Calculated properties

Q: What does HSE06 hybrid DFT give for RbK5P2 in P3m1, no. 156 (remark: doubtful)?
A: The mh* (harmonic average over directions) is 2.006 m0.

Task: estimate the DFT-LDA result for ZrAl3-type Pd3In in I4/mmm, no. 139 (+1% uniaxial deformation along [001]) (remark: doubtful: the average over energy may be far from the value at the Fermi level itself, and can even change the other way).
Answer: average DOS within approximately ±0.2 eV of the Fermi level 0.513 states/eV per atom